DFT results

Task: estimate the r²SCAN+rVV10 result for initially bare amorphous InGaZnO4, after adsorbing 6.0 HCl per nm² (1.16 nm² cell) (remark: a rebuilt layer, which a real surface needn't reach; one patch of a glass that a learned potential made).
Answer: mean Bader charge before the modification (surface Ga bonded to 1 Cl of the added atoms) 1.93 e, mean Bader charge after the modification (surface Ga bonded to 1 Cl of the added atoms) 1.96 e, mean length of the intact back bonds to O before the modification (surface Ga bonded to 1 Cl of the added atoms) 1.857 Å and mean length of the intact back bonds to O after the modification (surface Ga bonded to 1 Cl of the added atoms) 1.907 Å

Task: estimate the r²SCAN+rVV10 result for F-substituted a-HfO₂ (initially bare, 2.5 O nm⁻² replaced, 2 F for each) (A = 1.20 nm² per surface cell) (remark: a rebuilt layer, which a real surface needn't reach; one patch of a glass that a learned potential made).
Answer: mean Bader charge before the modification (surface Hf bonded to 1 F of the added atoms) 2.67 e, mean Bader charge after the modification (surface Hf bonded to 1 F of the added atoms) 2.73 e, mean length of the intact back bonds to O before the modification (surface Hf bonded to 1 F of the added atoms) 2.148 Å and mean length of the intact back bonds to O after the modification (surface Hf bonded to 1 F of the added atoms) 2.140 Å

Task: estimate the r²SCAN+rVV10 result for I-exchanged Si(111):H (one H per top Si atom) with 2.6 H per nm² converted to I (A = 1.15 nm² per surface cell).
Answer: mean Bader charge before the modification (surface Si bonded to 1 I of the added atoms) 0.67 e, mean Bader charge after the modification (surface Si bonded to 1 I of the added atoms) 0.31 e, mean length of the intact back bonds to Si before the modification (surface Si bonded to 1 I of the added atoms) 2.346 Å and mean length of the intact back bonds to Si after the modification (surface Si bonded to 1 I of the added atoms) 2.345 Å

Task: estimate the r²SCAN+rVV10 result for the Mo(110) surface carrying 14.3 adsorbed hydrogen atoms per nm², with no termination before adsorption (A = 0.84 nm² per surface cell).
Answer: mean Bader charge before the modification (surface Mo bonded to 3 H of the added atoms) -0.07 e, mean Bader charge after the modification (surface Mo bonded to 3 H of the added atoms) 0.41 e, mean length of the intact back bonds to Mo before the modification (surface Mo bonded to 3 H of the added atoms) 2.695 Å and mean length of the intact back bonds to Mo after the modification (surface Mo bonded to 3 H of the added atoms) 2.712 Å

Q: What does r²SCAN+rVV10 give for restructured a-Si₃N₄ with NH₂ and NH groups after adsorption of 5.2 HF molecules per nm² (A = 1.16 nm² per surface cell) (remark: a rebuilt layer, which a real surface needn't reach; one patch of a glass that a learned potential made)?
A: The mean Bader charge before the modification (lifted surface N bonded to 2 H of the added atoms) is -2.19 e, the mean Bader charge after the modification (lifted surface N bonded to 2 H of the added atoms) is -1.35 e, the mean length of the intact back bonds to Si before the modification (lifted surface N bonded to 2 H of the added atoms) is 1.728 Å and the mean length of the intact back bonds to Si after the modification (lifted surface N bonded to 2 H of the added atoms) is 1.700 Å.

Q: What does r²SCAN+rVV10 give for the originally adsorbate-free (111) facet of bixbyite In₂O₃ after an uptake of 3.4 HF per nm² (A = 1.78 nm² per surface cell) (remark: a rebuilt layer, which a real surface needn't reach)?
A: The mean Bader charge before the modification (surface In bonded to 1 F of the added atoms) is 1.90 e, the mean Bader charge after the modification (surface In bonded to 1 F of the added atoms) is 1.98 e, the mean length of the intact back bonds to O before the modification (surface In bonded to 1 F of the added atoms) is 2.159 Å and the mean length of the intact back bonds to O after the modification (surface In bonded to 1 F of the added atoms) is 2.193 Å.

Task: estimate the r²SCAN+rVV10 result for the surface formed by adsorbing HBr on bare InP(110) at an areal density of 2.0 nm⁻² (A = 1.47 nm² per surface cell).
Answer: mean Bader charge before the modification (surface In bonded to 1 Br of the added atoms) 0.87 e, mean Bader charge after the modification (surface In bonded to 1 Br of the added atoms) 1.09 e, mean length of the intact back bonds to P before the modification (surface In bonded to 1 Br of the added atoms) 2.512 Å and mean length of the intact back bonds to P after the modification (surface In bonded to 1 Br of the added atoms) 2.557 Å

Q: What does r²SCAN+rVV10 give for a rearranged form of bare β-Ga2O3(010), after adsorbing 10.2 H per nm² (1.37 nm² cell) (remark: a rebuilt layer, which a real surface needn't reach)?
A: The mean Bader charge before the modification (surface O bonded to 1 H of the added atoms) is -1.26 e, the mean Bader charge after the modification (surface O bonded to 1 H of the added atoms) is -1.28 e, the mean length of the intact back bonds to Ga before the modification (surface O bonded to 1 H of the added atoms) is 1.881 Å and the mean length of the intact back bonds to Ga after the modification (surface O bonded to 1 H of the added atoms) is 1.967 Å.

Q: What does r²SCAN+rVV10 give for cubic TaN(100) from a bare start, with 5.2 N per nm² substituted, each by 3 Cl (A = 0.77 nm² per surface cell) (remark: a rebuilt layer, which a real surface needn't reach; r2SCAN+rVV10's magnetism here may be an artefact; the slab may be too thin; the starting surface has a lower form)?
A: The mean Bader charge before the modification (lifted surface Ta bonded to 1 Cl of the added atoms) is 1.65 e, the mean Bader charge after the modification (lifted surface Ta bonded to 1 Cl of the added atoms) is 1.42 e, the mean length of the intact back bonds to N before the modification (lifted surface Ta bonded to 1 Cl of the added atoms) is 2.248 Å and the mean length of the intact back bonds to N after the modification (lifted surface Ta bonded to 1 Cl of the added atoms) is 2.166 Å.

Q: What does r²SCAN+rVV10 give for rearranged OH-terminated amorphous Al₂O₃ after adsorption of 7.2 HF/nm² (A = 1.11 nm² per surface cell) (remark: a rebuilt layer, which a real surface needn't reach; one patch of a glass that a learned potential made)?
A: The mean Bader charge before the modification (surface O bonded to 1 H of the added atoms) is -1.62 e, the mean Bader charge after the modification (surface O bonded to 1 H of the added atoms) is -1.44 e, the mean length of the intact back bonds to Al before the modification (surface O bonded to 1 H of the added atoms) is 1.869 Å and the mean length of the intact back bonds to Al after the modification (surface O bonded to 1 H of the added atoms) is 1.833 Å.

Task: estimate the r²SCAN+rVV10 result for AlN (10-10) surface, bare before adsorption, with 13.0 × 10¹⁴ F atoms/cm² adsorbed (A = 0.93 nm² per surface cell) (remark: a rebuilt layer, which a real surface needn't reach; not fully relaxed).
Answer: mean Bader charge before the modification (surface Al bonded to 1 F of the added atoms) 2.47 e, mean Bader charge after the modification (surface Al bonded to 1 F of the added atoms) 2.52 e, mean length of the intact back bonds to N before the modification (surface Al bonded to 1 F of the added atoms) 1.852 Å and mean length of the intact back bonds to N after the modification (surface Al bonded to 1 F of the added atoms) 1.859 Å

Task: estimate the r²SCAN+rVV10 result for initially bare Cu(111), after adsorbing 1.5 H per nm² (0.66 nm² cell).
Answer: mean Bader charge before the modification (surface Cu bonded to 1 H of the added atoms) -0.03 e, mean Bader charge after the modification (surface Cu bonded to 1 H of the added atoms) 0.09 e, mean length of the intact back bonds to Cu before the modification (surface Cu bonded to 1 H of the added atoms) 2.513 Å and mean length of the intact back bonds to Cu after the modification (surface Cu bonded to 1 H of the added atoms) 2.527 Å